First-principles data

PBEsol predicts that the (11-20) surface of Ta2GaC MAX phase in P63/mmc (4.6 Å film) has a surface energy σ of 2.82 J/m2.